Computed values

Q: What does PBEsol give for Ti3Ni3O8 [R-3m] (remark: doubtful)?
A: The density of states N(E) averaged over approximately E_F ± 0.4 eV is 0.463 states/eV per atom, the spin polarisation in the vicinity of the Fermi level is -84.32 % and the maximum local spin moment is 1.332 Bohr magnetons.

Q: What does PBE give for neutral C at an interstitial site (Cᵢ) in α-Ti (36-atom cell)?
A: The density of states N(E) averaged over approximately E_F ± 0.4 eV is 1.186 states/eV per atom.

Q: What does PBE give for a 2H-Au(101̄0) slab (5.0 Å film)?
A: The density of states N(E) averaged over approximately E_F ± 0.4 eV is 0.279 states/eV per atom.

Q: What does PBEsol give for a neutral C vacancy (VC) (site 1 of 3) in monoclinic Si₂CGe [Pm, monoclinic] (24-atom cell)?
A: The density of states N(E) averaged over approximately E_F ± 0.4 eV is 0.205 states/eV per atom.

Q: What does PBEsol give for Au substituting for Ru in RuFe2Pt [P4/mmm] (1 in 8)?
A: The density of states N(E) averaged over approximately E_F ± 0.4 eV is 1.011 states/eV per atom, the net spin magnetic moment per cell is 0.001 Bohr magnetons and the maximum local spin moment is 2.596 Bohr magnetons.

Task: estimate the r2SCAN+rVV10 result for rhombohedral Co₃Ni₂Si₁₀ [R3̄m, rhombohedral].
Answer: density of states N(E) averaged over approximately E_F ± 0.4 eV 0.211 states/eV per atom

Q: What does PBE give for a neutral Mg vacancy (VMg) in cubic Mg₃Cu₃As₄ [P4̄3m, cubic] (40-atom cell)?
A: The density of states N(E) averaged over approximately E_F ± 0.4 eV is 0.389 states/eV per atom.

Q: What does PBE give for P at the C position (PC) (next to 3 Si) in trigonal NbSiC₂ [P3m1, trigonal] (1 in 16)?
A: The density of states N(E) averaged over approximately E_F ± 0.4 eV is 0.295 states/eV per atom.

Task: estimate the r2SCAN+SOC result for W at the vanadium position (W_V) in orthorhombic VMoB₄ [Pmmm, orthorhombic] (1 in 4).
Answer: density of states N(E) averaged over approximately E_F ± 0.4 eV 0.445 states/eV per atom

Task: estimate the LDA result for Lu substituting for La in LaY3Se4 [Pm-3m] (1 in 4).
Answer: density of states N(E) averaged over approximately E_F ± 0.4 eV 0.516 states/eV per atom

Task: estimate the LDA result for S substituting for P in In3NPAs [P3m1] (1 in 4).
Answer: density of states N(E) averaged over approximately E_F ± 0.4 eV 0.122 states/eV per atom

Task: estimate the PBE result for orthorhombic Fe₂CoNi [Pmmm, orthorhombic].
Answer: density of states N(E) averaged over approximately E_F ± 0.4 eV 1.054 states/eV per atom, spin polarisation in the vicinity of the Fermi level -49.76 %, shear modulus (VRH average) 61.32 GPa, isotropic Young's modulus in the Voigt–Reuss–Hill (VRH) scheme 165.6 GPa and maximum local spin moment 2.607 Bohr magnetons

Q: What does PBEsol give for Pt6InSb [P4/mmm]?
A: The density of states N(E) averaged over approximately E_F ± 0.4 eV is 0.444 states/eV per atom.

Task: estimate the PBEsol result for a neutral Se-on-Te antisite in Zr2S2SeTe [P3m1] (24-atom cell).
Answer: density of states N(E) averaged over approximately E_F ± 0.4 eV 0.450 states/eV per atom

Task: estimate the r2SCAN result for Zr2Fe [I4/mcm].
Answer: density of states N(E) averaged over approximately E_F ± 0.4 eV 0.973 states/eV per atom

Q: What does r2SCAN give for monoclinic Sn₂PbSi [P2₁/m, monoclinic]?
A: The density of states N(E) averaged over approximately E_F ± 0.4 eV is 0.110 states/eV per atom.

Task: estimate the PBEsol result for a neutral S vacancy (VS) in cattierite (CoS₂) (24-atom cell).
Answer: density of states N(E) averaged over approximately E_F ± 0.4 eV 0.661 states/eV per atom, net spin magnetic moment per cell 0.000 Bohr magnetons and maximum local spin moment 0.000 Bohr magnetons

Q: What does PBEsol give for Cl at the B position (ClB) (site 1 of 2) in orthorhombic NbMoB₄ [Pmmm, orthorhombic] (1 in 16)?
A: The density of states N(E) averaged over approximately E_F ± 0.4 eV is 0.388 states/eV per atom.

Task: estimate the PBE result for a neutral Pd vacancy in kotulskite (PdTe) [P63/mmc] (32-atom cell).
Answer: density of states N(E) averaged over approximately E_F ± 0.4 eV 0.517 states/eV per atom

Task: estimate the r2SCAN result for monoclinic InGaAlBSb₄ [Cm, monoclinic].
Answer: density of states N(E) averaged over approximately E_F ± 0.4 eV 0.076 states/eV per atom

Q: What does LDA give for hexagonal WMo₃N₄ [P6̄m2, hexagonal]?
A: The density of states N(E) averaged over approximately E_F ± 0.4 eV is 0.403 states/eV per atom.

Task: estimate the PBEsol result for orthorhombic NbTi₃Si₄ [Pmmm, orthorhombic].
Answer: density of states N(E) averaged over approximately E_F ± 0.4 eV 0.601 states/eV per atom

Q: What does r2SCAN give for As at the Si position (AsSi) (site 2 of 3) in monoclinic Ir₂Pt₂GeSi₃ [Pm, monoclinic] (16.7% As)?
A: The density of states N(E) averaged over approximately E_F ± 0.4 eV is 0.183 states/eV per atom.

Q: What does LDA give for Cl at the S position (ClS) in orthorhombic PdS₂ (1 in 16)?
A: The density of states N(E) averaged over approximately E_F ± 0.4 eV is 0.290 states/eV per atom.

Q: What does r2SCAN give for tetragonal Y₂TiAlN₄ [P4̄2m, tetragonal]?
A: The density of states N(E) averaged over approximately E_F ± 0.4 eV is 0.307 states/eV per atom.

Task: estimate the PBEsol result for Zn substituting for Ga (site 1 of 3) in Ga3Sn [Cm] (1 in 24).
Answer: density of states N(E) averaged over approximately E_F ± 0.4 eV 0.293 states/eV per atom

Task: estimate the r2SCAN+rVV10 result for N substituting for O in Ag5Pb2O6 [P-31m] (16.7% N) (remark: doubtful).
Answer: density of states N(E) averaged over approximately E_F ± 0.4 eV 0.098 states/eV per atom

Task: estimate the BLYP result for Pt at the Ir position (PtIr) in cubic IrSn₂ [Fm3̄m, cubic] (12.5% Pt) (remark: doubtful).
Answer: density of states N(E) averaged over approximately E_F ± 0.4 eV 0.444 states/eV per atom

Task: estimate the LDA+SOC result for Zr at the Ta position (ZrTa) in orthorhombic HfTa₂NbC₄ [Cmmm, orthorhombic] (25% Zr).
Answer: density of states N(E) averaged over approximately E_F ± 0.4 eV 0.308 states/eV per atom

Task: estimate the PBE+D3 result for InAl3N3P [Cm].
Answer: density of states N(E) averaged over approximately E_F ± 0.4 eV 0.088 states/eV per atom

Q: What does LDA give for Nb at the W position (NbW) (next to 8 Al and 4 Cu) in tetragonal W₂NiCuAl₄ [P4/mmm, tetragonal] (25% Nb)?
A: The density of states N(E) averaged over approximately E_F ± 0.4 eV is 0.727 states/eV per atom.

Q: What does PBE give for a substitutional Al atom (AlSn) in beta-Sn [I4₁/amd, tetragonal] (6.25% Al)?
A: The density of states N(E) averaged over approximately E_F ± 0.4 eV is 0.505 states/eV per atom.